1. TiN(100) (clean surface), reaction [CH3O]* + Hf(NMe2)4 → NMe2* + [CH3O]Hf(NMe2)3 (Hf(NMe2)4 = tetrakis(dimethylamido)hafnium) at a full inhibitor layer of trimethoxy(propyl)silane (bound by Si(nPr)(OMe)3 → SiC5H13O2* + CH3O*; 1.7 per nm²), less one molecule per cell,, cell footprint 1.78 nm²: optB88-vdW//r2SCAN+rVV10 (remark: not checked against measurements; from a constrained structure, not a true saddle; its electronic state is in doubt; the constraint may raise the top; the products lie above the transition state) ETS relative to the separated reactants -0.74 eV
2. Al₂O₃ in non-crystalline form, reaction Al-O + H2S → Al-SH + H-O of one molecule with one Al-O bond, lowest obtained in a survey of bonds of the same type: r2SCAN+rVV10 (remark: barely checked against measurements; a learned potential made the glass; probably about 0.2 eV too low, to judge by coupled cluster on molecules; the search is unsure in glasses with a metal; the molecule may have easier ways to react; the attacked bond doesn't fully break; a higher saddle may lie on the way) reaction barrier measured from the free molecule and the empty glass 0.79 eV